Computed values

ordered Hg$_{0.75}$Cd$_{0.25}$Te (P-43m) by GW (G0W0 from HSE06) -> calculated band gap 0.43 eV
CrFeIr$_2$ (Pmm2) by r2SCAN meta-GGA -> states at Fermi level with spin-orbit coupling 0.79 per eV per atom, cohesive energy with spin-orbit coupling 5.41 eV/atom
LaMg4Ir2 (P42/mnm), 193Ir Mössbauer spectrum by r2SCAN meta-GGA -> isomer shift against Ir metal (Ir) 1.51 mm/s
rubidium chlorate (R3m) by r2SCAN meta-GGA -> energy above hull 97 meV/atom, cohesive energy 2.92 eV/atom, density 3.24 g/cm³; vs measured: density 3.184 g/cm³ (293 K)
Ti$_2$NbIr$_5$ (Pbam), 193Ir Mössbauer spectrum by r2SCAN meta-GGA -> mean isomer shift against Ir metal 0.84 mm/s
Y$_4$AlSe$_2$ (Cmcm) by r²SCAN+rVV10 -> shear modulus 32.0 GPa, Young's modulus 83.4 GPa, Poisson ratio 0.30, density 4.90 g/cm³, hydrostatic bulk modulus 69.9 GPa, universal anisotropy index 1.2
Y$_7$CoI$_{12}$ (R-3) by r²SCAN+rVV10 -> electrons per atom (filled shells, Y 4d) 2.0, electrons per atom (filled shells, Co 3d) 7.8, band centre from the valence band top (filled shells, Co 3d) -1.65 eV, electrons per atom (filled shells, I 5p) 5.3, band centre from the valence band top (filled shells, I 5p) -4.24 eV
HfNbAs (Pnma) by r2SCAN meta-GGA -> states at the Fermi level 0.47 per eV per atom
Tl2Pb2Se3 (C2/m) by HSE06 hybrid DFT -> calculated least direct gap 1.20 eV, calculated band gap with spin-orbit coupling 0.46 eV, calculated least direct gap with spin-orbit coupling 0.77 eV
MgNbTeO$_6$ (P-31c) by r2SCAN meta-GGA -> net magnetic moment 0.11 μB/atom
Ti$_{15}$NbO$_{32}$ (P-4m2) by r²SCAN+U -> resistivity times mean free path along worst axis 622 ×10⁻¹⁶ Ω m²
UVCl6 (C2/m) by r²SCAN+U+rVV10 -> nearest neighbours (V–Cl) 2.47 Å, nearest neighbours (U–Cl) 2.63 Å
C3H8NNaO6S (P21/c) by r²SCAN+rVV10 -> field gradient Vzz (Na) -0.33 ×10²¹ V/m², field gradient's asymmetry (Na) 0.67, quadrupole coupling size (Na) 0.833 MHz, highest NQR line (Na) 0.446 MHz, field gradient Vzz (N) 2.93 ×10²¹ V/m², field gradient's asymmetry (N) 0.47
Ca$_5$CuAg$_4$ (P4/mmm) by r2SCAN meta-GGA -> elastic constant (C11) 58.3 GPa, elastic constant (C12) 31.6 GPa, elastic constant (C13) 32.0 GPa, elastic constant (C33) 59.2 GPa, elastic constant (C44) 18.7 GPa, elastic constant (C66) 18.5 GPa
Mg$_2$Pt$_2$Sn (Immm) by r2SCAN meta-GGA -> bulk modulus 108 GPa
VCoRhCu (F-43m) by r2SCAN meta-GGA -> electrons per atom (filled shells, Cu 3d) 9.7, band centre from the Fermi level (filled shells, Cu 3d) -2.83 eV